* SrCa2PbTeSe3 (space group Pm): AM05 formation energy -1.52 eV per atom
* trigonal Ba$_2$SrBi$_2$ (space group P$\bar{3}$m1, #164): AFQMC cohesive energy (E$_{coh}$) 3.115 eV per atom
* InAl3P2As2 (space group R3m), at 6 GPa: r²SCAN ΔV/V -6.527 %
* orthorhombic CrAlS$_3$ (space group Cmc2$_1$, #36), in the CrAlSe$_3$ lattice: rVV10 (remark: without LO-TO splitting) top zone-centre optical mode 420 cm^-1